First-principles data

* CHCHC on N/Ti-terminated TiN(100): rev-vdW-DF2 nearest-neighbour C_ads–N_surf distance 1.40 Å, nearest-neighbour C_ads–Ti_surf distance 2.08 Å, longest carbon-carbon bond length in the adsorbate 1.44 Å, intramolecular C–H bond length of the adsorbed species 1.10 Å